Calculated properties

YRhC2 (space group Amm2), +1% uniaxial strain along [010]; HSE; lowest zone-center optical phonon frequency (negative if imaginary): 150.0 cm⁻¹
W2Nb5 (space group R-3m); BEEF-vdW; density of states within about 0.2 eV of the Fermi energy: 1.104 states/eV per atom
Ga3ZnSr3Si2 (space group #189); rev-vdW-DF2; density of states within about 0.2 eV of the Fermi energy: 0.335 states/eV per atom
PdSn2 (space group Pnnm); LDA (remark: without LO-TO splitting); highest-frequency Γ mode without LO–TO splitting: 202 cm⁻¹
Ca3S2Se (space group #164); LDA; orientationally averaged effective hole mass (harmonic average): 0.465 m₀
CoInK2O4 (space group #8); r²SCAN+rVV10; net magnetization: 0.00 μB/atom
Ga6Se5S (space group #156), P = 3 GPa; r²SCAN+D3(BJ); lowest zone-center optical phonon frequency (negative if imaginary): 24.54 cm⁻¹
Al2Fe2La2C (space group #12); SevenNet-l3i5 (machine-learned potential); volume per atom: 18.6 Å^3/atom
In3PAsSb (space group #8); r²SCAN; a: 22.73 Å; lattice parameter b: 4.378 Å; unit-cell parameter c: 7.595 Å; crystallographic density D_x: 5.329 g/cm³; ⟨d_NN⟩: 2.627 Å; conventional-cell β: 109.4 °
CsCl-type SrO; LDA; ΔE relative to the B1 phase: 351.7 meV atom⁻¹
Sn5Sr (space group #191); PET-OMAD-S (machine-learned potential) (remark: without LO-TO splitting); highest-frequency Γ mode without LO–TO splitting: 144 cm⁻¹
AuCs2Cl (space group #225); HSE; heat of formation: -1.12 eV atom⁻¹
TiRuFeGe (space group F-43m), +3% uniaxial strain along [001], other dimensions held; HSE; lowest zone-center optical phonon frequency (negative if imaginary): 208.1 cm⁻¹
AlGa5N5As (space group #156); LDA; heat of formation: -0.72 eV atom⁻¹
AuLaMgGe2 (space group #119); r²SCAN-L; volume per atom: 21.3 Å^3/atom
GeC (space group R-3m); HSE; theoretical electronic band gap: 1.21 eV
Nb6CN2 (space group #149); PET-OMAD-S (machine-learned potential); heat of formation: -0.92 eV atom⁻¹
Pt2AgIn (space group P4/mmm); optB86b-vdW; theoretical electronic band gap: 0.00 eV
IrO2 (space group #205); PET-OMAD-S (machine-learned potential); v_L (polycrystal): 6.308 km/s; transverse wave speed c_T in a polycrystalline solid: 3.428 km/s; θ_D from elastic constants: 536.9 K
Ba3P2O2Te6 (space group #164); MACE-MPA-0+D3(BJ) (machine-learned potential); lowest zone-center optical phonon frequency (negative if imaginary): -33.92 cm⁻¹
Cs2Li4BiSb (space group Pmm2); r²SCAN; crystallographic density D_x: 3.939 g/cm³; ⟨d_NN⟩: 3.027 Å; a: 4.865 Å; lattice parameter b: 7.602 Å; unit-cell parameter c: 7.116 Å; mean interatomic distance between antimony and its 6 nearest neighbouring atoms: 2.822 Å
CaSn2Te3 (space group Immm); HSE; theoretical electronic band gap: 0.82 eV
InHf3N (space group #221), at the lattice parameters of Ti3InN; HSE (remark: without LO-TO splitting); highest-frequency Γ mode without LO–TO splitting: 676 cm⁻¹
Ga2In4As3Sb3 (space group #156), +0.5% uniaxial deformation along [1-100]; HISS; volume per atom: 29.3 Å^3/atom